{"compound": "La₂ZnSi(010) surface", "space_group": "P2₁/m, No. 11", "system": "10.3 Å film", "method": "r2SCAN+SOC", "remark": "doubtful: it includes the strain energy of another functional's geometry", "surface formation energy [J m⁻²]": 1.02}
{"compound": "Sr₂VN₃(001) surface", "space_group": "C2/c, No. 15", "system": "12.2 Å film", "method": "GGA-PBEsol", "surface formation energy [J m⁻²]": 0.99}
{"compound": "TiPt₇(100) surface", "space_group": "I4/mmm, No. 139", "system": "9.7 Å film", "method": "HSE06 hybrid DFT", "remark": "doubtful: it includes the strain energy of another functional's geometry", "surface formation energy [J m⁻²]": 2.19}
{"compound": "MgW4Ir5", "space_group": "P4/mmm", "system": "(110) surface, 3.9 Å film", "method": "r2SCAN+D3(BJ)", "remark": "doubtful: it includes the strain energy of another functional's geometry", "surface formation energy [J m⁻²]": 3.58}
{"compound": "SrNi₃Ge₂(101̄0) surface", "space_group": "P6₃/mmc, No. 194", "system": "3.5 Å film", "method": "HISS", "remark": "doubtful: it includes the strain energy of another functional's geometry", "surface formation energy [J m⁻²]": 1.68}
{"compound": "Ga5As4Sb", "space_group": "I-4m2", "system": "(100) surface, 8.1 Å film", "method": "HSE06 hybrid DFT", "surface formation energy [J m⁻²]": 0.60}
{"compound": "CsTlZn₂Sb₂(112̄0) surface", "space_group": "P3̄m1, No. 164", "system": "11.3 Å film", "method": "PET-OMat-S (machine-learned potential)", "surface formation energy [J m⁻²]": 0.24}
{"compound": "W₅As₄(110) surface", "space_group": "I4/m, No. 87", "system": "6.8 Å film", "method": "HISS", "remark": "doubtful: it includes the strain energy of another functional's geometry", "surface formation energy [J m⁻²]": 1.37}
{"compound": "Ag8In", "space_group": "I4/mmm", "system": "(001) surface, 4.1 Å film", "method": "r2SCAN+SOC", "remark": "doubtful: it includes the strain energy of another functional's geometry", "surface formation energy [J m⁻²]": 0.97}
{"compound": "LaYPS", "space_group": "R3m", "system": "(11-20) surface, 4.0 Å film", "method": "MACE-MPA-0 (machine-learned potential)", "surface formation energy [J m⁻²]": 0.98}
{"compound": "Mg3Zr4", "space_group": "P63/m", "system": "(0001) surface, 7.5 Å film", "method": "r2SCAN meta-GGA", "surface formation energy [J m⁻²]": 1.34}
{"compound": "WPt5", "space_group": "Cmmm", "system": "(100) surface, 3.9 Å film", "method": "HISS", "remark": "doubtful: it includes the strain energy of another functional's geometry", "surface formation energy [J m⁻²]": 2.22}
{"compound": "MgCd2Hg2S5", "space_group": "I-4m2", "system": "(100) surface, 4.1 Å film", "method": "PET-OMat-S (machine-learned potential)", "surface formation energy [J m⁻²]": 0.24}
{"compound": "NbCr(110) surface", "space_group": "Pm3̄m, No. 221", "system": "6.5 Å film", "method": "HSE06 hybrid DFT", "remark": "doubtful: it includes the strain energy of another functional's geometry", "surface formation energy [J m⁻²]": 1.36}
{"compound": "V₃C(110) surface", "space_group": "Cmcm, No. 63", "system": "8.4 Å film", "method": "HISS", "remark": "doubtful: it includes the strain energy of another functional's geometry", "surface formation energy [J m⁻²]": 3.61}
{"compound": "SnGeO4", "space_group": "C2/m", "system": "(001) surface, 22.3 Å film", "method": "GGA-PBEsol", "surface formation energy [J m⁻²]": 0.56}
{"compound": "La₃Ir₃Ga₂(110) surface", "space_group": "Cmcm, No. 63", "system": "7.8 Å film", "method": "HSE06 hybrid DFT", "remark": "doubtful: it includes the strain energy of another functional's geometry", "surface formation energy [J m⁻²]": 1.15}
{"compound": "TiNbSb(100) surface", "space_group": "P4/nmm, No. 129", "system": "8.8 Å film", "method": "optB86b-vdW", "remark": "doubtful: it includes the strain energy of another functional's geometry", "surface formation energy [J m⁻²]": 1.94}
{"compound": "KAgInCl₆(100) surface", "space_group": "C2, No. 5", "system": "3.5 Å film", "method": "DFT-LDA", "remark": "doubtful: it includes the strain energy of another functional's geometry", "surface formation energy [J m⁻²]": 0.24}
{"compound": "CoNiSi", "space_group": "Pnma", "system": "(110) surface, 4.4 Å film", "method": "r2SCAN meta-GGA", "surface formation energy [J m⁻²]": 2.09}
{"compound": "silver selenide (Ag₂Se)", "space_group": "Pnma, No. 62", "system": "(010) slab, 7.2 Å film", "method": "PBEsol+D3(BJ)", "remark": "doubtful: it includes the strain energy of another functional's geometry", "surface formation energy [J m⁻²]": 1.04}
{"compound": "Ni₄ZnAl(100) surface", "space_group": "C2/m, No. 12", "system": "7.6 Å film", "method": "r2SCAN meta-GGA", "surface formation energy [J m⁻²]": 2.24}
{"compound": "VCo₅(100) surface", "space_group": "Cmmm, No. 65", "system": "8.7 Å film", "method": "SCAN+rVV10", "remark": "doubtful: it includes the strain energy of another functional's geometry", "surface formation energy [J m⁻²]": 2.71}
{"compound": "Sr4CaO5", "space_group": "I4/m", "system": "(001) surface, 7.6 Å film", "method": "HSE06 hybrid DFT", "surface formation energy [J m⁻²]": 0.57}